First-principles data

When P substituting for C (next to 2 Mn and 4 Nb) in NbMnC (Pnc2) (1 in 8) is calculated with DFT (PBEsol), the lattice constant a is 5.208 Å, the lattice constant b is 4.631 Å, the lattice constant c is 6.045 Å, the mean distance from the doped site to its 6 nearest neighbours is 2.302 Å and the change in volume per atom is 4.679 %.

We ran DFT (r2SCAN) on AlNO<sub>4</sub> (#4) and found that its theoretical smallest direct gap is 6.359 eV.

We ran DFT (r2SCAN) on a neutral Ge monovacancy (V<sub>Ge</sub>) (site 3 of 5) in SiGe<sub>5</sub>N<sub>8</sub> (#9) (28 atoms/cell) and found that its net spin moment of the cell is 4 μB and its largest spin moment on one atom is 0.706 μB.

We ran DFT (PBEsol) on Ag at the Cu position (Ag<sub>Cu</sub>) in CoCuAl (#216) (1 in every 8 substituted) (remark: doubtful) and found that its density of states within about 0.4 eV of the Fermi level is 1.071 states/eV per atom and its spin polarisation near the Fermi level is -48.87 %.

We ran PET-OMAD-S (machine-learned potential) on Pb2SeS (P4/mmm) and found that its shear modulus (Hill average) is 23.61 GPa, its Young's modulus (Hill average) is 61.22 GPa, its energy of mixing from PbSe and PbS in the Fm-3m structure is 11.08 meV/atom, its Poisson's ratio (Hill average) is 0.296, its longitudinal speed of sound in a polycrystal is 3.183 km/s and its transverse speed of sound in a polycrystal is 1.713 km/s.

When a neutral Cl monovacancy (V<sub>Cl</sub>) (4-fold site) in diaboleite (H<sub>4</sub>Pb<sub>2</sub>CuO<sub>4</sub>Cl<sub>2</sub>) (26 atoms/cell) is calculated with DFT (PBEsol), the theoretical gap between filled and empty levels is 0.000 eV.

We ran DFT (r2SCAN) on a neutral Cu monovacancy (V<sub>Cu</sub>) (6-fold site) in CaCu5-type LaCu<sub>5</sub> (#191) (La-rich environment, 36 atoms per supercell) and found that its defect formation energy is 0.69 eV.

When the (001) Ni<sub>3</sub>Al<sub>4</sub> surface (#12) (film 9.0 angstroms in thickness) is calculated with DFT (PBEsol), the work function is 4.51 eV.